{"formula": "monoclinic ZrO2", "sg": "P21/c", "case": "Fe on Zr's site, charge -2, spin 2, about C1 symmetry, nucleus: O with 3 Zr at 2.09 to 2.21 Å and 1 Fe at 2.29 Å, 2.29 Å from the atom with the most spin", "xc": "HSE06 hybrid DFT", "integrated p spin density inside the atomic PAW sphere [electrons]": 0.019}